Compound; Symmetry; System; Theory; Remark; Result
orthorhombic TiSrSi2; Pmc21; neutral vacancy on the Sr sublattice, 32-atom supercell; DFT-PBEsol; -; N(E) within ~0.4 eV of EF 0.810 states/eV per atom
TiMoN2; P-3m1; under +0.5% of biaxial strain in the (0001) plane; rev-vdW-DF2; -; N(E) within ~0.4 eV of EF 0.380 states/eV per atom
MgScGe2; Amm2; -; DFT-PBE; -; N(E) within ~0.4 eV of EF 0.459 states/eV per atom
ZrWS2; Pmm2; neutral Zr-on-W antisite, 32-atom cell; DFT-PBE; -; N(E) within ~0.4 eV of EF 0.519 states/eV per atom
tetragonal Ru2LaP2; I4/mmm; -; DFT-PBE; -; N(E) within ~0.4 eV of EF 0.513 states/eV per atom
tetragonal AlZr2AsTe2; P-4m2; -; r²SCAN+rVV10; doubtful: it relaxed to a cell whose proportions differ from the given one's by over 8%; N(E) within ~0.4 eV of EF 0.176 states/eV per atom
cubic Se; Pm-3m; -; PBEsol+D3(BJ); -; N(E) within ~0.4 eV of EF 0.474 states/eV per atom
Ti2CrN3; P-3m1; -; DFT (LDA); -; "N(E) within ~0.4 eV of EF 0.546 states/eV per atom; DOS spin polarization near EF 17.55 %; largest local magnetic moment (spin contribution) 1.798 Bohr magnetons"
tetragonal AlZn2LaAs; P4/nmm; -; PBE+D4; -; N(E) within ~0.4 eV of EF 0.318 states/eV per atom
hP12-WB2; -; Cl-for-B substitution (site 3 of 3), Cl doping level: 12.5%; DFT-PBE; -; N(E) within ~0.4 eV of EF 0.366 states/eV per atom
InAlPSb; R3m; Ge substituting for Sb, 14.3% Ge; DFT-PBE; -; N(E) within ~0.4 eV of EF 0.138 states/eV per atom
BaSrCa2Nb4O12; I4mm; -; DFT (LDA); -; N(E) within ~0.4 eV of EF 0.252 states/eV per atom
trigonal PtVS4; P-3m1; Sb-for-Pt substitution, 1/4 substitution; rSCAN; -; "N(E) within ~0.4 eV of EF 0.456 states/eV per atom; DOS spin polarization near EF 80.45 %; net spin magnetisation per cell 5 Bohr magnetons; largest local magnetic moment (spin contribution) 1.433 Bohr magnetons"
monoclinic Pb2Si4C3Ge3; Cm; -; DFT-PBEsol; -; N(E) within ~0.4 eV of EF 0.188 states/eV per atom
tetragonal Ga2ZnTi; P4/mmm; neutral Zn-on-Ti antisite defect, 32-atom supercell; DFT-PBEsol; -; N(E) within ~0.4 eV of EF 0.396 states/eV per atom
tetragonal Al4AgNi2Ru; P4/mmm; neutral Ni-on-Ag antisite defect, 32-atom supercell; DFT (LDA); -; N(E) within ~0.4 eV of EF 0.448 states/eV per atom